cubic ordered Cd0.25Zn0.75O in P-43m, #215
functional: r2SCAN+rVV10
net spin moment: 0.00 μ_B/atom

RbHfF5 in Cmce
functional: r2SCAN meta-GGA
net spin moment: 0.00 μ_B/atom

Al8SbAs7 in F-43m
functional: r2SCAN+rVV10
net spin moment: 0.00 μ_B/atom

tetragonal AsGe2La4 in I-42d, #122
functional: r2SCAN meta-GGA
net spin moment: 0.00 μ_B/atom